With HSE, we obtain for the (111) facet of UN₂ (Fm-3m, No. 225) (15.1 Å thick) a theoretical band gap Eg of 1.54 eV.
With r²SCAN, we obtain for the (010) facet of TiNi (Pnma, No. 62) (6.1 Å thick) a theoretical band gap Eg of 0.00 eV. In experiments on bulk TiNi (austenite, Pm-3m), the band gap is 0 eV (metallic, no gap).